HSE run on wurtzite aluminum nitride (P6_3mc), point defect Hg_Al, charge +1, spin 1, about Cs symmetry, nucleus: Al with 4 N at 1.87 to 1.90 Å, 3.84 Å from the atom with the most spin, mean of 2 alike finished: ²⁷Al quadrupolar coupling constant = -3.03 MHz, EFG asymmetry (V_xx − V_yy)/V_zz = 0.30, net spin within the atom's Voronoi cell = 0.004 electrons, integrated d spin density inside the atomic PAW sphere = 0.003 electrons